monoclinic niobium(IV) telluride by optB88-vdW -> D(E) averaged from about 0.4 eV below to about 0.4 eV above EF 0.474 states/eV per atom
tetragonal CuGa2Sc2 (No. 127), neutral antisite gallium on the scandium sublattice, simulation box of 30 atoms by r2SCAN meta-GGA -> D(E) averaged from about 0.4 eV below to about 0.4 eV above EF 0.570 states/eV per atom
Pt2ZnSi2 (C2/m), Ge substituting for Si, 12.5% Ge by DFT (PBEsol) -> D(E) averaged from about 0.4 eV below to about 0.4 eV above EF 0.279 states/eV per atom
hexagonal FeGeMn (No. 189), neutral germanium vacancy defect (next to 6 Fe and 3 Mn), simulation box of 27 atoms by HSE06 hybrid DFT -> D(E) averaged from about 0.4 eV below to about 0.4 eV above EF 0.299 states/eV per atom, DOS spin polarization near EF -22.75 %, net magnetic moment of the simulation cell (spin only) 53.66 Bohr magnetons, largest atomic spin magnetic moment 3.681 Bohr magnetons